{"formula": "RuCp adsorbed on Ru(10-15)", "xc": "RPBE//rev-vdW-DF2", "remark": "the same calculation in rev-vdW-DF2 missed its lab check", "formation energy w.r.t. Ru(s) + CH4(g) + H2(g) [eV]": 5.11}